Computed values

| crystal | space group | case | method | remark | highest zone-center phonon [cm-1] |
|---|---|---|---|---|---|
| TiNH | F4̄3m, #216 | [001]–[110] shear strain: +1.5% | LDA | without LO-TO splitting | 1204 |
| Ge3Sn6C | R3m | at 1.5 GPa | r²SCAN | without LO-TO splitting | 542 |
| HfBe2 | P6/mmm | - | PET-OMat-S (machine-learned potential) | without LO-TO splitting | 619 |
| Sn2Te5 | C2/m | - | PBEsol | without LO-TO splitting | 167 |